Simulation summary

At the transition-state theory on HSE06-D3(BJ)//r²SCAN+rVV10 with a CCSD(T) cluster correction level, the etch step (*O)Si(OH)3 + H2O(g) + NH3(g) → *OH + NH3(g) + Si(OH)4(g) (H2O breaking the last Si-O back bond, with NH3 as the proton's relay; once the site has reacted with 2 H2O) on amorphous SiO2 with 4.1 OH per nm² (at the Si that starts bonded to O at 1.60, O at 1.61, O at 1.63 and O at 1.64 Å, whose 1.63 Å bond breaks, 1.45 nm² cell) (remark: r2SCAN+rVV10 missed its lab check on barriers; a higher saddle may lie on the way; one patch of a glass that a learned potential made; one site of one small amorphous model; the products lie above the transition state; the reference surface relaxed to a lower form; the surface is metastable, as it has a lower form) shows a log10 of the rate constant in s⁻¹ for passage from the adsorbed state through the TS at 25 °C of -11.3, a log10 of the rate constant in s⁻¹ for passage from the adsorbed state through the TS at 250 °C of -1.3 and a log10 of the rate constant in s⁻¹ for passage from the adsorbed state through the TS at 600 °C of 4.1. According to transition-state theory on rev-vdW-DF2//r²SCAN+rVV10, the reaction F* + H* → HF(g) (recombinative desorption) at two neighbouring top atoms (Ge-F and Ge-H) on H-terminated Ge(111) except at the reaction site (in-plane supercell area 1.25 nm²) (remark: r2SCAN+rVV10 missed its lab check on barriers; the products lie above the transition state) has a log10[k(300 °C)/s⁻¹] of -0.1, a log10[k(400 °C)/s⁻¹] of 1.9 and a log10[k(500 °C)/s⁻¹] of 3.3. According to transition-state theory on RPBE//r²SCAN+rVV10, the reaction O-H* + O-In(OH)2* → (O)2In(OH)* + H2O (condensation; following O-H* + InMe3 → O-InMe2* + CH4 and then O-InMe2* + H2O → O-InMe(OH)* + CH4 and then O-InMe(OH)* + H2O → O-In(OH)2* + CH4; the grafted In is bonded to one O and two OH of the surface) on hydroxylated α-Al2O3(0001) surface bearing 15.3 bridging OH per nm² (A_cell = 1.37 nm²) (remark: not checked against measurements; the products lie above the transition state) has a lg(k/s⁻¹) for passage through the transition state at 100 °C of 3.6, a lg(k/s⁻¹) for passage through the transition state at 200 °C of 5.5, a lg(k/s⁻¹) for passage through the transition state at 300 °C of 6.8 and a lg(k/s⁻¹) for passage through the transition state at 400 °C of 7.7. According to transition-state theory on HSE06-D3(BJ)//r²SCAN+rVV10, the reaction H2S → SH* + H* (dissociative adsorption) on bare GaAs(110) (1.35 nm² cell) (remark: r2SCAN+rVV10 missed its lab check on barriers) has a common logarithm of the rate constant in s⁻¹ for the adsorbed reactant to cross the barrier at 400 °C of 5.6. According to transition-state theory on HSE06-D3(BJ)//r²SCAN+rVV10, the reaction OH* + MeOH → OMe* + H2O (surface group's replacement) on hydroxyl-covered β-Ga2O3(010) surface bearing 5.8 terminal and 5.8 bridging OH groups nm⁻² (in-plane supercell area 1.37 nm²) (remark: not checked against measurements; the barrier may be largely the molecule's release from another site; the products lie above the transition state) has a common logarithm of the rate constant in s⁻¹ for the adsorbed reactant to cross the barrier at 300 °C of 7.7 and a common logarithm of the rate constant in s⁻¹ for the adsorbed reactant to cross the barrier at 400 °C of 8.4. At the transition-state theory on rev-vdW-DF2//r²SCAN+rVV10 level, the reaction NH2* + H* → NH* + H2(g) (elimination from an adsorbed fragment; the group's H leaves with the other site's H, and its N atom bonds to that site) at two bonded surface atoms (In-NH2 and N-H) on otherwise clean InN(10-10) surface (in-plane supercell area 1.61 nm²) (remark: not checked against measurements; a higher saddle may lie on the way; the surface rearranged as it relaxed) shows a log10[k(400 °C)/s⁻¹] of -13.6, a log10[k(550 °C)/s⁻¹] of -8.8 and a log10[k(700 °C)/s⁻¹] of -5.4. According to transition-state theory on HSE06-D3(BJ)//r²SCAN+rVV10 with a ωB97M-V cluster correction, the etch step (*N)SiF3 + HF(g) + H2O(g) → *NH + H2O(g) + SiF4(g) (HF breaking the last Si-N back bond, with H2O as the proton's relay; once the site has reacted with 2 HF; the site also has a dative bond to *NH2) on a-Si3N4 surface at coverages of 4.3 nm⁻² for NH2 and 4.3 nm⁻² for NH (silicon atom with starting bonds of 1.61, 1.61 and 1.63 Å to fluorine and 1.72 and 2.15 Å to nitrogen, losing the 1.72 Å bond, 1.16 nm² simulation cell) (remark: r2SCAN+rVV10 missed its lab check on barriers; a higher saddle may lie on the way; its edge-sharing tetrahedra may be unusually reactive; one patch of a glass that a learned potential made; one site of one small amorphous model; the surface is metastable, as it has a lower form) has a log10 of the rate constant in s⁻¹ for passage from the adsorbed state through the TS at 25 °C of -17.4, a log10 of the rate constant in s⁻¹ for passage from the adsorbed state through the TS at 250 °C of -5.2 and a log10 of the rate constant in s⁻¹ for passage from the adsorbed state through the TS at 600 °C of 1.3. At the transition-state theory on ωB97M-V//r²SCAN+rVV10 level, the ligand transfer F* + Zn(C2H5)2 → C2H5* + ZnF(C2H5), which hands C2H5 to a top Zr atom (originally bonded to 6 F) on (-111) crystal plane of beta-phase ZrF4, as a surface (1.80 nm² slab cell) (remark: r2SCAN+rVV10 missed its lab check on barriers; a lower path may exist; the products lie above the transition state) shows a lg(k/s⁻¹) at 150 °C, reactant already adsorbed of 5.5, a lg(k/s⁻¹) at 250 °C, reactant already adsorbed of 6.5 and a lg(k/s⁻¹) at 350 °C, reactant already adsorbed of 7.2.